First-principles data

Cr1 N2 Ti1 (R-3m) | DFT (LDA) | calculated band gap E_g: 0.00 eV
ordered Sn0.1Ge0.6Si0.3 (Cm), +1.2% strain applied along the [100] axis | DFT (PBEsol) (remark: doubtful: the gap is so narrow that the bands may be crossed or inverted) | calculated band gap E_g: 0.04 eV